Calculated properties

compound	theory	remark	adatom hop rate per path along the easy diffusion direction at 25 °C [s⁻¹]	adatom hop rate per path along the easy diffusion direction at 100 °C [s⁻¹]	adatom hop rate per path along the easy diffusion direction at 250 °C [s⁻¹]	adatom hop rate per path along the easy diffusion direction at 400 °C [s⁻¹]
single P adatom on monolayer MoTe2	transition-state theory on PBEsol with r²SCAN+rVV10's prefactor	the same calculation in r2SCAN+rVV10 missed its lab check on barriers; only a scale, as the barrier is under 3 kT	9.8e+10	1.5e+11	2.5e+11	3.3e+11
isolated Re adatom on the clean (001) surface of tetragonal β-Mo2N-type W2N	transition-state theory on rev-vdW-DF2	the same calculation in r2SCAN+rVV10 missed its lab check on barriers; the adatom is metastable, as it's lower once it enters or rearranges the surface; functionals disagree on its spin; the surface is metastable, as it has a lower form	1.5e-12	9.9e-08	0.030	33